At the DD-RSH-CAM level, interstitial N in B4C in Cm (remark: a lower state may be missing; this method missed its lab check on levels) shows an E_ZPL (electron capture, initial charge 0) of 2.72 eV, a dFC (electron capture, initial charge state 0) of 0.23 eV, a mean energy of the phonons coupled to electron capture by a center of charge 0 of 114 meV, a lower bound on the electron–phonon coupling strength (Huang–Rhys S) for electron capture at defect charge 0 of 2.0, a classical activation energy for non-radiative electron capture by a centre of charge 0 of 6.78 eV and a free-to-bound emission peak (radiative electron capture, initial q = 0) of 2.49 eV.